Calculations on rocksalt cesium bromide in Fm3̄m with r2SCAN and r2SCAN+rVV10 yield a highest LO frequency of the IR-active modes of 113 cm-1. As measured, CsBr (Pm-3m) has a zone-centre LO phonon of 112 cm⁻¹ (infrared reflectivity oscillator fit).
Calculations on LaCuZnP₂ in P3m1 with r2SCAN meta-GGA yield a highest LO frequency of the IR-active modes of 339 cm-1.
With r2SCAN+U and HSE06, we obtain for KMnCl₃·2H₂O in P1̄ a highest LO frequency of the IR-active modes of 3581 cm-1.
With r2SCAN meta-GGA, we obtain for BaZn(SeO₄)₂ in R3̄ a highest LO frequency of the IR-active modes of 911 cm-1.
Calculations on WOBr4 in I4 with r2SCAN and r2SCAN+rVV10 yield a highest LO frequency of the IR-active modes of 841 cm-1.
Calculations on Li2TaNbO6 in R3 with r2SCAN meta-GGA yield a highest LO frequency of the IR-active modes of 902 cm-1.
With r2SCAN+U and HSE06, we obtain for GaSnMoO6 in P42nm a highest LO frequency of the IR-active modes of 789 cm-1.
Calculations on Ag₃TaSe₄ in P4̄3m with r2SCAN and r2SCAN+rVV10 yield a highest LO frequency of the IR-active modes of 255 cm-1.
With r2SCAN and r2SCAN+rVV10, we obtain for B2 rubidium bromide a highest LO frequency of the IR-active modes of 129 cm-1. Measurements on RbBr (Fm-3m) find a zone-centre LO phonon of 127 cm⁻¹ (infrared reflectivity oscillator fit).
Calculations on In(NH₃)(NH₂)F₂ in P2₁/c with r2SCAN and r2SCAN+rVV10 yield a highest LO frequency of the IR-active modes of 3515 cm-1.
With r2SCAN meta-GGA, we obtain for Ga2O3 in Pbcn a highest LO frequency of the IR-active modes of 708 cm-1.
With r2SCAN meta-GGA, we obtain for Sr2NdTaO6 in P21/c a highest LO frequency of the IR-active modes of 678 cm-1.
With r2SCAN meta-GGA, we obtain for CsC₄O₃N₂H₄I in P1̄ a highest LO frequency of the IR-active modes of 3235 cm-1.
Calculations on Pb₂(HF₂)(PF₆)F₂ in P1̄ with r2SCAN and r2SCAN+rVV10 yield a highest LO frequency of the IR-active modes of 1625 cm-1.
Calculations on CuGa₂AsS₂ in I4̄m2 with r2SCAN meta-GGA yield a highest LO frequency of the IR-active modes of 329 cm-1.
Calculations on Y₂Ag₂Te₃Se in Cm with r2SCAN and r2SCAN+rVV10 yield a highest LO frequency of the IR-active modes of 214 cm-1.
With r2SCAN meta-GGA, we obtain for Sn₇GeO₁₆ in Immm a highest LO frequency of the IR-active modes of 764 cm-1.
Calculations on CaMgF₄ in C2/c with r2SCAN meta-GGA yield a highest LO frequency of the IR-active modes of 584 cm-1.
With r2SCAN+U and HSE06, we obtain for Ba₃Mn₂ZrO₉ in P6₃/mmc a highest LO frequency of the IR-active modes of 736 cm-1.
With r2SCAN and HSE06, we obtain for Ag₅CuF₈ in I4̄ a highest LO frequency of the IR-active modes of 460 cm-1.
Calculations on MnCrSbF₆ in C2/c with r2SCAN+U and HSE06 yield a highest LO frequency of the IR-active modes of 551 cm-1.
With r2SCAN meta-GGA, we obtain for Ba₂Hf₃O₈ in C2/m a highest LO frequency of the IR-active modes of 643 cm-1.
With r2SCAN meta-GGA, we obtain for BaSrO₂ in R3̄m a highest LO frequency of the IR-active modes of 439 cm-1.
Calculations on zircon-type yttrium phosphate with r2SCAN meta-GGA yield a highest LO frequency of the IR-active modes of 1184 cm-1.